First-principles data

Task: estimate the RPBE result for the (1 3 1) facet of Zn3PtPd2 (#65).
Answer: carbon adsorption energy calculated with the RPBE functional 3.95 eV, CH3 adsorption energy (RPBE) 0.94 eV and difference in adsorption energy (C minus CH3) calculated with the RPBE functional 3.01 eV

Task: estimate the RPBE result for the (0 0 1) facet of Pd2As3Se (#4).
Answer: carbon adsorption energy calculated with the RPBE functional 3.68 eV, CH3 adsorption energy (RPBE) 0.52 eV and difference in adsorption energy (C minus CH3) calculated with the RPBE functional 3.16 eV